Calculated properties

α-cristobalite SiO2(101) with 4.9 single silanols per nm², band of the O-H stretch of weakly hydrogen-bonded OH bonded to Si (the lower in wavenumber of 2 such; 2 modes per cell) at the reacting site before the step O-H* + SiMe3(NC4H8) → O-SiMe2(NC4H8)* + CH4, 1.6 nm² cell; PBEsol (remark: not checked against measurements; rough, from few k-points); per-cell infrared absorption intensity summed over x and y in the surface plane: 1100 km/mol